When amorphous La2O3–TiO2–SiO2 (42.9 mol% La2O3, 50 mol% TiO2, 7.1 mol% SiO2) is calculated with r²SCAN+rVV10 (remark: a learned potential made the glass), the harmonic heat capacity (500 K) is 0.474 J/(g K) and the harmonic heat capacity (600 K) is 0.487 J/(g K).

When amorphous N6Si94 (density 2.399 g/cm³) is calculated with r²SCAN+rVV10 (remark: a learned potential made the glass), the harmonic heat capacity (500 K) is 0.834 J/(g K) and the harmonic heat capacity (600 K) is 0.857 J/(g K).